Calculated properties

Crystal & Space group & Case & Theory & Result \\
\hline
NiCr2S4 & Fd-3m, No. 227 & - & r²SCAN & density ρ 4.11 g/cm^3; crystal binding energy relative to isolated atoms 4.24 eV atom⁻¹; DOS(EF) 0.62 per eV per atom \\
LiSc2TaC2 & P6_3/mmc, No. 194 & without spin polarization & r²SCAN & volume 16.1 Å³ per atom \\